Calculated properties

Task: estimate the hybrid DFT (HSE06) result for Zr4MgN6 [C2].
Answer: atomic volume 12.7 Å³ per atom

Task: estimate the hybrid DFT (HSE06) result for Sr16Al8Ta3Nb5O48 [R-3m].
Answer: net magnetic moment μ 0.00 μB/atom

Q: What does DFT (r2SCAN) give for Al4CuSc(101) surface [I4/mmm]?
A: The surface formation energy is 1.43 J m⁻².

Q: What does hybrid DFT (HSE06) give for CoTmH3 [Cmcm] (remark: 4f levels left out)?
A: The calculated direct band gap is 0.96 eV.

Task: estimate the hybrid DFT (HSE06) result for In6WO12 [R-3].
Answer: calculated direct band gap 3.72 eV

Task: estimate the r2SCAN-L result for Hf2BiLaO7 [Cc] (element: O).
Answer: mean ¹⁷O NMR shielding constant -93 ppm and range of ¹⁷O NMR shieldings across sites 209 ppm

Q: What does DFT (r2SCAN) give for NbBi2YBa4O12 [P2/m]?
A: The mass per unit volume is 7.04 g/cm^3, the energy relative to competing phases is 11 meV per atom and the E_coh per atom is 5.55 eV atom⁻¹.

Task: estimate the Eliashberg theory (on r2SCAN's linear response, with PBEsol's spin-orbit correction) result for Tc2WV [Fm-3m] (spin-orbit: if heavy).
Answer: r2SCAN superconducting transition temperature from isotropic Eliashberg theory including any spin-orbit correction 8.6 K, anisotropic Eliashberg Tc (r2SCAN, with any spin-orbit correction) 9.0 K, λep (r2SCAN, with any SOC correction) 0.78, logarithmic average phonon frequency ω_log in r2SCAN, including any spin-orbit correction 21.7 meV, Sommerfeld coefficient γ (r2SCAN, SOC-corrected where applicable) 13.83 mJ/(mol K²) and intrinsic London penetration depth from r²SCAN, with any correction for spin-orbit coupling 45 nm

Task: estimate the r2SCANh result for zinc-blende GaP [F-43m].
Answer: net magnetic moment μ 0.00 μB/atom

Task: estimate the DD-r2SCANH with spin-orbit coupling result for ZrGe2O6 [P4_2/mnm].
Answer: difference between the lowest direct and fundamental band gaps (E_dir − Eg) in DD-r2SCANH 0.00 eV

Task: estimate the r2SCAN+rVV10 result for ZnGa4P4S [R3m].
Answer: formation energy per atom -0.59 eV atom⁻¹

Q: What does r2SCANh give for TiLiOF3 [Pc]?
A: The calculated energy band gap is 4.42 eV.

Task: estimate the HSE06 (with r2SCAN's spin-orbit coupling added) result for Sn2Zn4SeS3Cl8 [P2/c] (gap: HSE06, wavelength: 589, thickness: 500).
Answer: bandgap calculated with spin–orbit coupling (SOC) 2.30 eV and calculated Eg^dir − Eg (with SOC) 0.31 eV

Task: estimate the r2SCAN with the gap of HSE06, with independent particles result for Ga2SrBa4Li2P4H2S2 [P2_1/c].
Answer: imaginary refractive index k of the film at 248 nm 1.52 and film refractive index at 248 nm 2.56

Task: estimate the DFT (r2SCAN) result for LiGeS2 [R-3m].
Answer: bulk modulus B0 59 GPa

Q: What does hybrid DFT (HSE06) give for Ba3As2O8 [R-3m]?
A: The calculated direct band gap is 6.49 eV.

Task: estimate the hybrid DFT (HSE06) result for Sc5Pt2Au3PbSn2Bi2 [Imm2].
Answer: calculated energy band gap 0.44 eV

Task: estimate the DFT (r2SCAN) result for Ru2ThB2 [Fddd].
Answer: formation energy per atom -0.64 eV atom⁻¹

Task: estimate the r2SCANh result for HfLiKO3 [Cmcm].
Answer: formation energy per atom -2.81 eV atom⁻¹

Task: estimate the DD-r2SCANH with spin-orbit coupling result for Ti4Hg3SrO12 [Im-3].
Answer: difference between the lowest direct and fundamental band gaps (E_dir − Eg) in DD-r2SCANH 0.00 eV

Task: estimate the r2SCAN with independent particles and HSE06's gap result for RuBi3O7 [P-1] (gap: HSE06, wavelength: 193, thickness: 500).
Answer: spread of the absorption onset energy E_onset between polarisations 0.22 eV, linear absorption coefficient at a wavelength of 193 nm 96.43 per μm, photovoltaic efficiency limit for an absorber thickness of 500 nm 25.1 % and ε∞ (IPA) 8.37

Q: What does hybrid DFT (HSE06) give for AuBSe2 [Pna2_1]?
A: The formation energy per atom is 0.01 eV atom⁻¹.

Task: estimate the DFT (r2SCAN) result for In2CuAsS2 [I-4m2].
Answer: mass per unit volume 5.08 g/cm^3, energy relative to competing phases 34 meV per atom and E_coh per atom 3.43 eV atom⁻¹

Q: What does DFT (PBEsol) give for rutile-type ZrO2?
A: The net magnetic moment μ is 0.00 μB/atom.